* CsInBiSb in C2/m, no. 12, temperature: 300, doping: 20: a constant relaxation time in r2SCAN with spin-orbit coupling Seebeck coefficient with 10²⁰ electrons per cm³ at 300 K from the bands alone -117 μV/K, Seebeck coefficient with 10²⁰ holes per cm³ at 300 K from the bands alone 105 μV/K